DFT results

With LDA, we obtain for Ti<sub>4</sub>S<sub>5</sub>Te<sub>3</sub> (space group P3m1, trigonal) ([11-20] axis strained by +2.4%, remaining dimensions unchanged) a density of states within about 0.4 eV of the Fermi level of 0.564 states/eV per atom, an energy relative to the unstrained cell of 4.209 meV/atom and a uniaxial stress, positive in tension of 2.602 GPa.
With r2SCAN, we obtain for La<sub>2</sub>Ir<sub>2</sub>Ni (space group Immm, orthorhombic) (+4.5% equibiaxial strain in (001)) (remark: without LO-TO splitting) a highest zone-center phonon of 175 cm-1.
With PBEsol, we obtain for Ta<sub>2</sub>VN<sub>3</sub> (space group P-62c, hexagonal) a density of states within about 0.4 eV of the Fermi level of 0.250 states/eV per atom, a shear modulus (Hill average) of 183.5 GPa, a Young's modulus (Hill average) of 460.8 GPa, an elastic constant C11 of 535.2 GPa, an elastic constant C12 of 232.7 GPa and an elastic constant C13 of 152.5 GPa.
With PBEsol, we obtain for Ag<sub>5</sub>AlF<sub>8</sub> (space group C2/m, monoclinic) a density of 5.815 g/cm³, a mean distance to the nearest neighbour of 2.030 Å, a lattice constant a of 9.539 Å, a lattice constant b of 7.124 Å, a lattice constant c of 6.399 Å and a β of the conventional cell of 109.4 °.